Calculated properties

When Hf1 Si4 Zr1 (No. 12) is calculated with r²SCAN, the formation energy from the elements is -0.61 eV per atom. When As2 I2 Sn1 Zr1 (No. 10) (biaxially strained by +3% in the (100) plane, cell otherwise fixed) is calculated with PBE+D3(BJ), the density of states N(E) averaged over approximately EF ± 0.2 eV is 0.636 states/eV per atom and the avg. in-plane stress (+ = tension) is 1.400 GPa. We ran rev-vdW-DF2 on a nanosheet of GST124 (remark: doubtful) and found that its CBM depth below vacuum is 4.36 eV. We ran PBE on C4 Cr3 V1 (No. 47) and found that its formation energy from the elements is -0.05 eV per atom. We ran PBEsol on Al1 In1 N2 (No. 156) (-1.5% strain applied along the [0001] axis) and found that its elastic strain energy is 2.369 meV atom⁻¹ and its uniaxial normal stress (compression negative) is -3.701 GPa. We ran HSE06 on Ge1 N4 Si2 (No. 160) and found that its calculated direct gap Eg,dir is 3.981 eV. We ran PBEsol on Al1 Ga2 P3 (No. 36) ((100) in-plane biaxial strain of +1.6%) and found that its hole effective mass (harmonic mean over directions) is 0.296 m₀, its elastic strain energy is 5.566 meV atom⁻¹ and its avg. in-plane stress (+ = tension) is 2.820 GPa. When N8 Si1 Zr5 (No. 82) is calculated with r²SCAN (remark: doubtful: it includes the strain energy of another functional's geometry), the formation energy from the elements is -1.56 eV per atom. When TbNiSi2 (Cmcm) (on the lattice of LaNiSi2) is calculated with PBE, the average nearest-neighbor distance is 2.535 angstrom and the avg. NN distance at the Tb site (15 neighbors) is 3.200 angstrom. We ran HSE03 on In3 N6 Sc2 Y1 (No. 8) and found that its calculated band gap is 2.28 eV. When tetragonal lanthanum dicarbide (No. 139) (under 8 GPa pressure) is calculated with SevenNet-0 (machine-learned potential), the lowest Γ-point phonon frequency excluding acoustic modes (imaginary reported as negative) is 216.2 cm-1. When Hf1 O4 Zr1 (No. 115) ((001) in-plane biaxial strain of -1%) is calculated with PBEsol, the calculated direct gap Eg,dir is 4.387 eV.